Formula & Symmetry & Case & Functional & Remark & Result \\
\hline
BaSr3C8 & C2 & - & PET-OMat-S (machine-learned potential) & - & formation enthalpy -0.04 eV atom⁻¹ \\
CuGaSn & Fmmm & - & PET-OMat-S (machine-learned potential) & - & volume per atom 18.5 Å^3/atom \\
Pd$_5$Pb & C2/m & - & DFT (r2SCAN) & - & density ρ 12.68 g/cm^3; mean NN distance 2.815 Å; lattice parameter a 4.904 Å; cell length b 8.581 Å; c-axis lattice parameter 4.861 Å; conventional unit-cell parameter β 108.8 deg \\
TiTa$_2$W$_3$ & P4/mmm & - & DFT (PBEsol) & without LO-TO splitting & highest-frequency Γ mode without LO–TO splitting 276 cm-1 \\
PtCuS2 & Pmna & - & WC & - & density of states within about 0.2 eV of the Fermi energy 0.312 states/eV per atom \\
InAlSb$_2$ & P2/m & - & DFT (r2SCAN) & - & volume per atom 26.5 Å^3/atom \\
Cu$_2$Ga$_2$STe$_3$ & C2 & biaxially strained by +2% in the (001) plane, cell otherwise fixed & DFT (PBEsol) & - & E$_{strained}$ − E$_{unstrained}$ 8.200 meV per atom; mean biaxial stress (tension positive) 2.574 GPa \\
Sn$_6$As$_5$P & Cm & - & r2SCAN+rVV10 & - & density ρ 5.621 g/cm^3; mean NN distance 2.623 Å; lattice parameter a 16.42 Å; cell length b 4.051 Å; c-axis lattice parameter 10.04 Å; conventional unit-cell parameter β 98.48 deg \\
NaSe & C2/m & cell parameters taken from NaS & B1WC & - & calculated electronic band gap 1.74 eV \\
Zn$_5$S$_3$Se$_2$ & R$\bar{3}$m & - & DFT (r2SCAN) & - & density of states within about 0.2 eV of the Fermi energy 0.114 states/eV per atom \\
Ta$_3$NbPt$_4$ & Fmm2 & - & DFT (r2SCAN) & - & formation enthalpy -0.67 eV atom⁻¹ \\
LaPdGeN & P4/nmm & - & DFT (r2SCAN) & - & volume per atom 17.6 Å^3/atom \\
CsZnI$_3$ & Cmc2$_1$ & - & DFT (r2SCAN) & doubtful & harmonic mean of the directional hole effective masses 0.983 m_0 \\
CuInAl$_3$GaO$_8$ & R3m & -1.5% (0001) biaxial strain & DFT (r2SCAN) & - & E$_{strained}$ − E$_{unstrained}$ 4.982 meV per atom; mean biaxial stress (tension positive) -5.373 GPa \\
CaAg$_2$Ge$_2$ & I4/mmm & uniaxial [110] strain of +2%, laterally clamped & DFT (PBEsol) & - & lowest Γ-point phonon frequency excluding acoustic modes (imaginary reported as negative) 55.98 cm-1 \\
BaAuZn$_2$ & R$\bar{3}$m & cell parameters taken from BaPdZn$_2$ & DFT (PBEsol) & - & lowest Γ-point phonon frequency excluding acoustic modes (imaginary reported as negative) 38.95 cm-1 \\